| Compound | Symmetry | System | Functional | Result |
|---|---|---|---|---|
| V₄GeS₈ | I4̄m2 | Vac(V)⁰ defect, vs. pure elements, 26 atoms/cell | SevenNet-0 (machine-learned potential) | energy of formation 2.89 eV |
| HfTaCN | R3m | - | r2SCAN | DOS near EF (about ±0.4 eV) 0.275 states/eV per atom |